Task: estimate the BEEF-vdW result for InAl₂P₂As (space group I4̄m2, no. 119) (remark: doubtful: it includes the strain energy of another functional's geometry).
Answer: heat of formation -0.44 eV/atom

Task: estimate the HSE06 result for Al6N4AsP (space group Cm).
Answer: heat of formation -1.10 eV/atom

Task: estimate the vdW-DF2 result for La6SbBi2As3 (space group C2) (remark: doubtful: it includes the strain energy of another functional's geometry).
Answer: heat of formation -1.27 eV/atom

Q: What does SevenNet-0 (machine-learned potential) give for In3AlO6 (space group P-6m2)?
A: The heat of formation is -1.89 eV/atom.